BaSe2S in P-42_1m
functional: r²SCAN
formation energy per atom: -1.21 eV per atom

SnCa6O8 in Fm-3m
functional: r²SCAN+rVV10
formation energy per atom: -3.04 eV per atom

CdNi2Pr2 in P4/mbm
functional: r²SCAN
formation energy per atom: -0.30 eV per atom

Ti4Mg3CaO12 in Im-3
functional: r²SCAN+U
formation energy per atom: -3.24 eV per atom